{"compound": "am-InGaZnO4", "system": "O atom (of a hydroxyl; neighbours Ga at 1.84 Å (which has 4 O), In at 2.12 Å (5 O); H at 1.042 Å; 1.04 Å from the defect) at interstitial H (charge +1; as a hydroxyl; nearest metals Ga at 2.3 Å, In at 2.7 Å, In at 2.8 Å, Ga at 2.8 Å and In at 3.0 Å)", "method": "LAK ΔSCF on r²SCAN geometries", "remark": "a learned potential made the glass; without the cell's charged background, about 0.2 eV higher per unit of positive charge", "ΔBE(O 1s) relative to the O mean in the defect-free film [eV]": 1.42}